First-principles data

Q: What does optB88-vdW//r2SCAN+rVV10 give for the reaction [C8H17O3P]H* + HfCp(NMe2)3 → [C8H17O3P]Hf(C5H5)(NMe2)2* + HNMe2 (HfCp(NMe2)3 = (cyclopentadienyl)tris(dimethylamido)hafnium) at a full inhibitor layer of octylphosphonic acid (bound by OctPO3H2 + OH* → PC8H17O3* + H* + H2O; 5.0 per nm²) on amorphous HfO<sub>2</sub> with 6.7 OH/nm² (1.19 nm² supercell) (remark: not checked against measurements; from a constrained structure, not a true saddle; one patch of a glass that a learned potential made; the reference layer relaxed to a lower form)?
A: The ΔE<sub>TS</sub> (vs. separated reactants) is 7.21 eV and the barrier height measured from the adsorbed state is 8.08 eV.

Q: What does rev-vdW-DF2//r2SCAN+rVV10 give for the reaction [C4H9S]* + RuCpEt(CO)2 → [C4H9S]Ru(C5H5)Et(CO)* + CO (RuCpEt(CO)2 = dicarbonyl(cyclopentadienyl)(ethyl)ruthenium) at a full inhibitor layer of butanethiol (bound by BuSH → C4H9S* + ½ H2; 5.6 per nm²), less one molecule per cell, on clean (100) surface of TiN (1.78 nm² supercell) (remark: not checked against measurements; a higher saddle may lie on the way; from a constrained structure, not a true saddle; the reference layer relaxed to a lower form)?
A: The ΔE<sub>TS</sub> (vs. separated reactants) is 3.08 eV.

Q: What does transition-state theory on optB88-vdW//r2SCAN+rVV10 give for (diisopropylamino)silane adsorbed on a full inhibitor layer of butanethiol (bound by BuSH → C4H9S* + ½ H2; 6.1 per nm²) on W(110) (clean surface) (1.48 nm² supercell) (remark: not checked against measurements; with estimated vibrations)?
A: The log10 of the first-order rate constant for molecular desorption in s⁻¹ at 150 °C is 12.7.

Task: estimate the r2SCAN+rVV10 result for H2 adsorbed on non-crystalline SiO<sub>2</sub> with 4.1 OH nm⁻², on which O-H* + WCl<sub>5</sub> → O-WCl<sub>4</sub>* + HCl has taken place (1.45 nm² supercell) (remark: one patch of a glass that a learned potential made; the precursor's own reaction is doubtful; the slab has a lower form).
Answer: adsorption-induced change in cell dipole moment, positive with the positive end outward 0.00 e Å, ZPVE contribution to the adsorption energy 0.05 eV and adsorption entropy ΔS<sub>ads</sub> at 250 °C and 1 bar, harmonic approximation -66 J/(mol K)